First-principles data

| formula | symmetry | method | result |
|---|---|---|---|
| GdAuZn2 | Cmcm | DFT (r2SCAN) | mean Gd Bader volume 18.0 Å^3; mean Au Bader volume 25.2 Å^3; mean Zn Bader volume 16.5 Å^3 |
| BaMnAgP | P4/nmm | DFT (r2SCAN) | mean Ba Bader volume 27.8 Å^3; mean Mn Bader volume 12.7 Å^3; mean Ag Bader volume 27.9 Å^3; mean P Bader volume 27.2 Å^3 |
| Ba4Cu3O6Se | Im-3m | DFT (r2SCAN) | mean Ba Bader volume 23.3 Å^3; mean Cu Bader volume 12.0 Å^3; mean O Bader volume 12.5 Å^3; mean Se Bader volume 36.8 Å^3 |
| Ba4Pt9In13 | P-6m2 | DFT (r2SCAN) | mean Ba Bader volume 26.1 Å^3; mean Pt Bader volume 26.9 Å^3; mean In Bader volume 20.3 Å^3 |
| PbY2O2 | I4/mmm | DFT (r2SCAN) | mean Pb Bader volume 46.5 Å^3; mean Y Bader volume 14.9 Å^3; mean O Bader volume 13.5 Å^3 |
| ordered Ba0.5Sr0.5CdOS | P3m1 | DFT (r2SCAN) | mean Ba Bader volume 26.2 Å^3; mean Sr Bader volume 18.9 Å^3; mean Cd Bader volume 20.1 Å^3; mean O Bader volume 18.6 Å^3; mean S Bader volume 29.7 Å^3 |
| Ba3CeInS6 | R-3c | r2SCAN+rVV10 | mean Ba Bader volume 26.4 Å^3; mean Ce Bader volume 21.3 Å^3; mean In Bader volume 14.7 Å^3; mean S Bader volume 30.6 Å^3 |
| SnN2S2 | C2/m | r2SCAN+rVV10 | mean Sn Bader volume 14.4 Å^3; mean N Bader volume 18.5 Å^3; mean S Bader volume 28.9 Å^3 |
| InIrSe3 | C2/m | DFT (r2SCAN) | mean In Bader volume 21.3 Å^3; mean Ir Bader volume 17.8 Å^3; mean Se Bader volume 25.6 Å^3 |
| Pt2AgIn2 | P4/mbm | DFT (r2SCAN) | mean Pt Bader volume 21.1 Å^3; mean Ag Bader volume 19.2 Å^3; mean In Bader volume 15.7 Å^3 |
| K2NiTe2 | Immm | r2SCAN+rVV10 | mean K Bader volume 22.6 Å^3; mean Ni Bader volume 18.9 Å^3; mean Te Bader volume 44.3 Å^3 |
| BaC2O2N2 (barium cyanate) | R-3c | DFT (r2SCAN) | mean Ba Bader volume 25.4 Å^3; mean C Bader volume 4.5 Å^3; mean O Bader volume 15.3 Å^3; mean N Bader volume 16.1 Å^3 |
| ScAm2TaO6 | P21/c | DFT (r2SCAN) | mean Sc Bader volume 8.3 Å^3; mean Am Bader volume 19.1 Å^3; mean Ta Bader volume 9.1 Å^3; mean O Bader volume 12.5 Å^3 |
| MgTiPtCu | F-43m | DFT (r2SCAN) | mean Mg Bader volume 5.2 Å^3; mean Ti Bader volume 10.2 Å^3; mean Pt Bader volume 27.7 Å^3; mean Cu Bader volume 17.0 Å^3 |
| BaPd2In4 | Pnma | DFT (r2SCAN) | mean Ba Bader volume 28.7 Å^3; mean Pd Bader volume 24.1 Å^3; mean In Bader volume 23.7 Å^3 |
| ordered Ga0.5Al0.5S | C2/c | r2SCAN+rVV10 | mean Ga Bader volume 24.4 Å^3; mean Al Bader volume 5.1 Å^3; mean S Bader volume 31.8 Å^3 |
| TiVSe4 | C2/m | r2SCAN+rVV10 | mean Ti Bader volume 9.4 Å^3; mean V Bader volume 9.9 Å^3; mean Se Bader volume 27.0 Å^3 |
| ScAu3Al7 | R-3c | DFT (r2SCAN) | mean Sc Bader volume 12.6 Å^3; mean Au Bader volume 36.9 Å^3; mean Al Bader volume 9.8 Å^3 |
| CoSn4 | P4/mmm | DFT (r2SCAN) | mean Co Bader volume 14.5 Å^3; mean Sn Bader volume 25.4 Å^3 |
| Ta5AlP2 | I4/mcm | DFT (r2SCAN) | mean Ta Bader volume 16.0 Å^3; mean Al Bader volume 14.0 Å^3; mean P Bader volume 16.1 Å^3 |
| Y8RuAg2 | C2/m | DFT (r2SCAN) | mean Y Bader volume 21.4 Å^3; mean Ru Bader volume 45.4 Å^3; mean Ag Bader volume 40.9 Å^3 |
| CdP2O6 | Pbca | DFT (r2SCAN) | mean Cd Bader volume 15.0 Å^3; mean P Bader volume 2.9 Å^3; mean O Bader volume 15.8 Å^3 |
| K3Mn2Cl9 | C2/c | r2SCAN+U+rVV10 | mean K Bader volume 21.8 Å^3; mean Mn Bader volume 9.6 Å^3; mean Cl Bader volume 30.4 Å^3 |
| Ta5RhIr4 | P4/mmm | DFT (r2SCAN) | mean Ta Bader volume 13.0 Å^3; mean Rh Bader volume 17.5 Å^3; mean Ir Bader volume 18.8 Å^3 |